{"formula": "RuNi8", "sg": "I4/mmm", "xc": "r²SCAN", "elastic tensor component C13 [GPa]": 173.1, "elastic tensor component C33 [GPa]": 307.8, "elastic tensor component C44 [GPa]": 146.0, "largest atomic spin magnetic moment [μB]": 1.608, "Voigt-Reuss-Hill Poisson ratio ν_VRH": 0.291, "longitudinal wave velocity of the polycrystalline aggregate [km s⁻¹]": 6.152}